Simulation summary

- (100) grossite calcium dialuminate surface: r²SCAN surface energy σ 0.9 J/m2
- (001) Y5Nb2O12 surface in P-1, No. 2: r²SCAN surface energy σ 1.1 J/m2
- (010) Sc3Ga4 surface in Cmcm, No. 63: r²SCAN surface energy σ 1.2 J/m2
- (11-20) La5Sn3C surface in P63/mcm, No. 193: r²SCAN surface energy σ 0.9 J/m2
- Nb5S4 in I4/m, (310) surface: r2SCAN+rVV10 surface energy σ 1.4 J/m2
- W2MoMn3B4 in Amm2, (102) surface: r²SCAN surface energy σ 3.1 J/m2
- Ca2Ag12Ga5 in R-3m, (02-21) surface: r²SCAN surface energy σ 0.9 J/m2
- Ac2InTe in P4/mmm, (001) surface: r²SCAN surface energy σ 0.5 J/m2
- (101) CuSbS surface in Pnma, No. 62: r2SCAN+rVV10 surface energy σ 0.5 J/m2
- (211) MnRh2O4 surface in Fd-3m, No. 227: r2SCAN+U+rVV10 (remark: may be polar) surface energy σ 2.0 J/m2
- TiPd5Si in P4/mmm, (101) surface: r²SCAN surface energy σ 1.8 J/m2
- YMnIr in Imma, (013) surface: r²SCAN surface energy σ 1.7 J/m2